[SevenNet-0+D3(BJ) (machine-learned potential)] tetragonal F1 La1 Te1 (#129), (100) surface, 10.6 Å film: surface formation energy = 0.85 J/m^2
[DFT-PBE] tetragonal Cu3 Fe1 (#123), (110) surface, 7.2 Å film: surface formation energy = 1.67 J/m^2